Computed values

r²SCAN+rVV10 gives SnSiF (P2) an energy of formation of -1.3 eV/atom.
r2SCAN predicts that Ti₄SiN₃ (No. 194) has a density of 4.99 g/cm³, an energy above competing phases of 32 meV/atom, a cohesive energy of 6.34 eV/atom and a states at Fermi level of 0.45 per eV per atom.
r2SCAN predicts that CrNiSi₂ (No. 4) has a volume of 12 Å³/atom.
r2SCAN gives SrTiCu (No. 139) an energy of formation of -0.1 eV/atom.
r²SCAN+U predicts that Mg3Ni2Mn3O8 (C222) has a volume of 10 Å³/atom.
r²SCAN+rVV10 predicts that CrNbRuSe6 (C2221) (remark: the magnetic order is undecided) has a largest atomic moment of 2.39 μB, a magnetisation of 0.09 T and a size of the spin polarisation at Fermi level of 14 %.
r²SCAN+rVV10 gives Y₂PtSe₅ (No. 164) a calculated least direct gap of 1.04 eV.
HSE06 predicts that Cd2CoO4 (Fddd) has a calculated least direct gap of 2.56 eV, a density of 6.13 g/cm³ and an energy above competing phases of 162 meV/atom.
r2SCAN predicts that Cu₃Si₃B₂ (No. 2) has a volume of 13 Å³/atom.
HSE06 gives Al₃Sn₂F₁₇ (No. 8) a calculated band gap of 6.0 eV.
HSE06 gives TlSr₄Hf₁₂TaO₃₂ (No. 148) a volume of 13 Å³/atom.
r²SCAN+U gives Zn₃Fe₁₄O₂₄ (No. 44) an energy of formation of -1.7 eV/atom.